Computed values

rhombohedral Ga1 Ir3 La2 [R-3m, No. 166], 193Ir Mössbauer effect by r2SCAN → isomer shift against Ir metal (Ir) 0.49 mm/s
Cs3IrBr7 [P4/mbm], 193Ir Mössbauer spectrum by r2SCAN+rVV10 → isomer shift against Ir metal (Ir) -1.18 mm/s
Y8IrZn2 [C2/m], 193Ir Mössbauer spectrum by r2SCAN → isomer shift against Ir metal (Ir) 2.25 mm/s
monoclinic Ce2 Ir1 Rh1 [P21/m, No. 11], 193Ir Mössbauer effect by r2SCAN → isomer shift against Ir metal (Ir) 3.01 mm/s
monoclinic Ca1 Ir1 O6 Y2 [P21/c, No. 14], 193Ir Mössbauer effect by r2SCAN → isomer shift against Ir metal (Ir) -1.08 mm/s
tetragonal Ga2 Ir1 La1 Pt1 [P4/nmm, No. 129], 193Ir Mössbauer effect by r2SCAN → isomer shift against Ir metal (Ir) -0.06 mm/s
tetragonal Ir1 Sn2 Sr1 Zn1 [P4/nmm, No. 129], 193Ir Mössbauer effect by r2SCAN → isomer shift against Ir metal (Ir) 0.21 mm/s
orthorhombic Ca3 In1 Ir1 [Fmmm, No. 69], 193Ir Mössbauer effect by r2SCAN → isomer shift against Ir metal (Ir) 1.67 mm/s